DFT results

GGA-PBEsol run on stishovite (SiO2) (P42/mnm), (110) surface, 14.8 Å film finished: average nearest-neighbor distance = 1.741 Å, slab thickness d between the centres of the outermost atoms = 14.26 Å, shortest interatomic distance = 1.672 Å
GGA-PBE run on NiIr3Ge2Si2 (Fmm2) finished: average bond length from Ir to its 10 closest atoms = 2.709 Å
GGA-PBE run on MgCoO2 (Pmn21), (100) surface plane, t_film = 9.8 Å (remark: not the ground state) finished: magnetic moment per atom = 0.75 μB/atom
GGA-PBE run on B1 niobium(IV) carbide, neutral N_i, supercell of 32 atoms finished: density of states within about 0.4 eV of the Fermi energy = 0.335 states/eV per atom
HSE run on Mg3ZnCd4S8 (Pm) finished: computed band gap = 3.05 eV
GGA-PBEsol run on CoNi3Al4 (P4/mmm) finished: lattice constant a = 2.840 Å, cell length c = 11.52 Å
GGA-PBE run on cubic vanadium(IV) carbide, (001) surface plane, t_film = 4.2 Å finished: average nearest-neighbor distance = 2.001 Å, slab thickness d between the centres of the outermost atoms = 2.138 Å, shortest interatomic distance = 2.001 Å
GGA-PBEsol run on wurtzite GaN (P63mc), (10-10) surface, 8.3 Å film finished: specific surface energy = 1.75 J/m^2
GGA-PBEsol run on Nb2CN (P-6m2), (11-20) surface plane, t_film = 7.4 Å finished: specific surface energy = 3.02 J/m^2
SevenNet-0+D3(BJ) (machine-learned potential) run on La5YO9 (Cm), F_O (site 1 of 9), substituted fraction x = 1/18 finished: substitutional energy = -0.17 eV
GGA-PBEsol run on niobium(IV) oxide (I41/a), neutral O_i, supercell of 24 atoms (remark: doubtful: the moment doesn't fit the electron count, so bands are partly filled on this k-mesh) finished: M_tot per cell = 1.014 μ_B, highest spin magnetic moment among all atomic sites = 0.283 μ_B
GGA-PBEsol run on hafnium titanate (C2/m) finished: lattice constant a = 10.78 Å, lattice parameter b = 3.907 Å, cell length c = 7.688 Å, density ρ = 6.364 g/cc, average nearest-neighbor distance = 1.947 Å, lattice angle β of the conventional cell = 110.6 degrees; vs expt.: HfTiO4 (Pbcn): density 7.21 g/cm³
rVV10 run on WMoO6 (Pmn21), two-dimensional crystal, 2-layer finished: cleavage energy Ecl = 0.47 J/m^2
PBE+D3(BJ) run on AgAlCl4 (C2/m), sheet, 1 layer finished: reciprocal of the direction-averaged inverse hole effective mass = 2.242 mₑ
GGA-PBE run on CsInI2 (P-3m1) finished: computed band gap = 2.35 eV
HSE03 run on 2H-stannic sulfide (P-3m1), two-dimensional crystal, 2-layer finished: computed band gap = 2.14 eV; vs expt.: SnS2 (P-3m1): band gap 2.27 eV (monolayer)